Calculated properties

- Ag5Au3In4 (P3m1, #156), neutral Au-on-Ag antisite (Au_Ag) (next to 6 Ag and 6 In), 48-atom simulation cell, with respect to the elemental phases: r²SCAN+SOC (remark: doubtful: it includes the strain energy of another functional's geometry) defect formation energy -0.32 eV
- Ca2Ga3InRh4 (P-4m2, #115), neutral In-on-Rh antisite (In_Rh) (site 1 of 3), 30-atom simulation cell, with respect to the elemental phases: optB88-vdW (remark: doubtful: it includes the strain energy of another functional's geometry) defect formation energy 2.00 eV
- Au2Nb2V (I4/mmm, #139), neutral Nb-on-vanadium antisite (Nb_V), 25-atom simulation cell, with respect to the elemental phases: HSE (remark: doubtful: it includes the strain energy of another functional's geometry) defect formation energy -0.06 eV
- Cu8MgY3 (Cm, #8), neutral vacant Y site (Va_Y) (next to 12 Cu, 1 Mg and 3 Y), 36-atom simulation cell, with respect to the elemental phases: r²SCAN+D3(BJ)-ATM (remark: doubtful: it includes the strain energy of another functional's geometry) defect formation energy 1.04 eV